DFT results

Calculations on a surface Al atom (bonded to 3 N, and to N of the adsorbate; 1.7 Å below the adsorbate-free surface's top heavy atom) beside intact adsorbed pyridine on AlN(0001), with three F for every four top Al atoms (coverage 1.00 per nm²) with r²SCAN ΔSCF on r²SCAN+rVV10 geometries (remark: its lab check passed, but had no case like this; the slab has an unscreened polarization field; a bond of the surface opens) yield an Al 2p3/2 core-level shift from the substrate line (final-state part only) of 0.12 eV.